The band of the O-H stretch of OH bonded to Si (one mode per cell) at the reacting site after the step O-HfCl3* + H2 → O-HfHCl2* + HCl (earlier: HfCl4 binds at O-H and loses Cl as HCl) on SiO2(101) (α-cristobalite, 4.9 single silanols/nm²) (1.6 nm² cell) was studied in HSE06-D3(BJ) (remark: not checked against measurements; the product may have lower forms), where its infrared intensity (per cell, field normal to the surface) equals 60 km/mol.